Calculated properties

YbCo(OH)2Cl2 (space group Pm); DFT-HSE06; computed band gap in one spin channel: 3.15 eV